Simulation summary

With r²SCAN, we obtain for gadolinium oxide (Gd16O21) in R3, rhombohedral a calculated min. direct gap of 0.81 eV.
Calculations on Ag2 Cs1 F2 N2 O6 Rb1 in P-6m2, hexagonal with HSE06 yield a calculated min. direct gap of 3.67 eV.